DFT results

zinc-blende GaAs in F-43m, S on As's site next to Sn on Ga's site, charge 0 | r2SCAN (remark: such values missed their lab check, which had only other elements; one k-point can split like atoms by about 0.3 eV) | Ga 2p binding-energy shift from the defect-free crystal in the initial-state approximation (average of 3 atoms 2.7 Å from the defect center): 0.25 eV | Ga 2p binding-energy shift from the defect-free crystal in the initial-state approximation (average of 2 atoms 5.0 Å from the defect center): 0.02 eV | ΔEB(Ga 2p) w.r.t. perfect bulk (initial-state approx., 1 atom, 5.1 Å from defect center): 0.02 eV | Ga 2p binding-energy shift from the defect-free crystal in the initial-state approximation (average of 2 atoms 5.9 Å from the defect center): -0.13 eV